[r2SCAN] NbCo2Cu (Fm-3m), on the lattice of NbCo2Al: mean distance to the closest neighbouring atom = 2.570 Å, mean Cu-site bond distance (CN = 8) = 2.570 Å
[r2SCAN] BaScSe2F (P4/mmm), on the lattice of BaScS2F: mean distance to the closest neighbouring atom = 2.510 Å, mean Se-site bond distance (CN = 2) = 2.553 Å
[HSE06] Tl2HgSiSe4 (I-42m), +1.2% shear strain between [110] and [001]: mean distance to the closest neighbouring atom = 2.612 Å, smallest first-neighbour distance of thallium = 3.360 Å, maximum distance from Tl to its first-shell neighbors = 4.091 Å
[r2SCAN] NbIrCo2 (P4/mmm), +1.6% biaxial strain in the (110) plane, other dimensions held: mean distance to the closest neighbouring atom = 2.636 Å, smallest first-neighbour distance of iridium = 2.636 Å, maximum distance from Ir to its first-shell neighbors = 2.678 Å
[r2SCAN] K2CdCl2Br2 (I4/mmm), on the lattice of Rb2CdCl2Br2: mean distance to the closest neighbouring atom = 2.898 Å, mean K-site bond distance (CN = 9) = 3.591 Å
[r²SCAN+D3(BJ)] BSe (P-3m1), on the lattice of BS: mean distance to the closest neighbouring atom = 1.834 Å, mean Se-site bond distance (CN = 3) = 2.001 Å
[HSE06] In5Ga2P5As2 (R3m), +1.5% biaxial strain in the (0001) plane, other dimensions held: mean distance to the closest neighbouring atom = 2.509 Å, smallest first-neighbour distance of arsenic = 2.541 Å, maximum distance from As to its first-shell neighbors = 2.660 Å
[HSE06] Mg3BN3 (P6_3/mmc), +1.6% biaxial strain in the (10-10) plane, other dimensions held: mean distance to the closest neighbouring atom = 1.753 Å, smallest first-neighbour distance of nitrogen = 1.341 Å, maximum distance from N to its first-shell neighbors = 2.069 Å
[r2SCAN] LaAlPAs (P-4m2), on the lattice of InAlPAs: mean distance to the closest neighbouring atom = 2.414 Å, mean La-site bond distance (CN = 4) = 2.718 Å
[PBEsol] PbCrF6 (R-3), on the lattice of PbMoF6: mean distance to the closest neighbouring atom = 1.908 Å, mean Cr-site bond distance (CN = 6) = 1.830 Å
[r2SCAN] CuZnGe (F-43m), on the lattice of AuZnGe: mean distance to the closest neighbouring atom = 2.631 Å, mean Cu-site bond distance (CN = 8) = 2.631 Å
[r2SCAN] Rb2PbSb2 (Ibam), on the lattice of Cs2PbSb2: mean distance to the closest neighbouring atom = 3.343 Å, mean Rb-site bond distance (CN = 8) = 4.031 Å
[r²SCAN+D3(BJ)] Hf2ZrSe2Te4 (P3m1), +1.6% uniaxial strain along [11-20], other dimensions held: mean distance to the closest neighbouring atom = 2.794 Å, smallest first-neighbour distance of tellurium = 2.868 Å, maximum distance from Te to its first-shell neighbors = 2.925 Å
[r2SCAN] CaIrO3-type MgSiO3, +2% uniaxial strain along [010], other dimensions held: mean distance to the closest neighbouring atom = 1.851 Å, smallest first-neighbour distance of magnesium = 2.040 Å, maximum distance from Mg to its first-shell neighbors = 2.292 Å
[r2SCAN] delta-AuSn, -0.5% uniaxial strain along [11-20]: mean distance to the closest neighbouring atom = 2.838 Å
[r2SCAN] Mg2SiGeBi4 (I-4), on the lattice of Mg2SiGeSb4: mean distance to the closest neighbouring atom = 2.669 Å, mean Bi-site bond distance (CN = 4) = 2.720 Å
[r2SCAN] TiPtGe (Pnma), on the lattice of TiNiGe: mean distance to the closest neighbouring atom = 2.392 Å, mean Pt-site bond distance (CN = 12) = 2.689 Å
[r2SCAN] K2CdGeS4 (C2), on the lattice of K2CdSnS4: mean distance to the closest neighbouring atom = 2.529 Å, mean Ge-site bond distance (CN = 4) = 2.240 Å
[r2SCAN] ZnO, +2% uniaxial strain along [11-20], other dimensions held: mean distance to the closest neighbouring atom = 1.984 Å, smallest first-neighbour distance of zinc = 1.984 Å, maximum distance from Zn to its first-shell neighbors = 1.991 Å
[PBEsol] NaLiAgBi (F-43m), on the lattice of NaLiAgSb: mean distance to the closest neighbouring atom = 2.938 Å, mean Bi-site bond distance (CN = 8) = 2.938 Å
[r2SCAN] GaAl3N2P2 (P3m1), +4.5% biaxial strain in the (0001) plane, other dimensions held: mean distance to the closest neighbouring atom = 2.101 Å, smallest first-neighbour distance of gallium = 1.939 Å, maximum distance from Ga to its first-shell neighbors = 2.177 Å
[r2SCAN] Y2PtCu (Fm-3m), on the lattice of Y2PtAg: mean distance to the closest neighbouring atom = 3.067 Å, mean Cu-site bond distance (CN = 8) = 3.067 Å
[r2SCAN] stannite Cu2CdSnS4 (I-42m), +2.4% uniaxial strain along [001], other dimensions held: mean distance to the closest neighbouring atom = 2.375 Å, smallest first-neighbour distance of copper = 2.331 Å, maximum distance from Cu to its first-shell neighbors = 2.331 Å
[HSE06] CdAlSbSe (R3m), -3% biaxial strain in the (0001) plane, other dimensions held: mean distance to the closest neighbouring atom = 2.514 Å, smallest first-neighbour distance of aluminum = 2.404 Å, maximum distance from Al to its first-shell neighbors = 2.597 Å